Calculated properties

CoCuSn6 (R-3) was studied in HSE, where its E_form equals 0.20 eV atom⁻¹.